Simulation summary

Within a learned potential, on a structure that the potential relaxed and DFT didn't, BaSc5Au6Ge5Sb (Cm) is found to have a volume after relaxation with a machine-learning interatomic potential instead of DFT of 19.94 Å³/atom, a MLIP formation energy (MLIP-relaxed structure, no DFT relaxation) of -0.663 eV per atom and a machine-learned force field energy above the hull of competing phases (MLFF-optimised geometry, not optimised by DFT) of 134 meV/atom.

Within a learned potential, on a structure that the potential relaxed and DFT didn't, KV3Ge5 (P6/mmm) is found to have a volume after relaxation with a machine-learning interatomic potential instead of DFT of 17.65 Å³/atom, a MLIP formation energy (MLIP-relaxed structure, no DFT relaxation) of -0.171 eV per atom and a machine-learned force field energy above the hull of competing phases (MLFF-optimised geometry, not optimised by DFT) of 104 meV/atom.